Calculations on a Ge-for-Ga substitution neighboring an As-for-N substitution in GaN (q = +1) with r²SCAN yield an average partial charge from Bader analysis of 3 nitrogen atoms 2.4 Å away from the defect center of -1.60 e, an average partial charge from Bader analysis of 3 gallium atoms 2.8 Å away from the defect center of 1.44 e, a Bader charge on a single Ga atom at 3.0 Å from the defect centre of 1.63 e, an average partial charge from Bader analysis of 4 gallium atoms 3.3 Å away from the defect center of 1.62 e, an average partial charge from Bader analysis of 2 gallium atoms 3.8 Å away from the defect center of 1.62 e and an average partial charge from Bader analysis of 2 gallium atoms 4.0 Å away from the defect center of 1.62 e. Calculations on a surface N atom (bonded to 3 Ti, and to Zn of the adsorbate; level with the adsorbate-free surface's top heavy atom) beside the adsorbed product of the step N-H* + ZnEt2 → N-ZnEt* + C2H6 on TiN(111), with a full layer of NH in the places of the next N (coverage 1.08 per nm²) with r2SCAN on r2SCAN+rVV10 geometries (remark: an idealized termination; the product may have lower forms) yield a ground-state Bader charge of N of -1.49 e and a Bader atomic charge q(N) in the core-hole final state, hole charge counted of -1.31 e.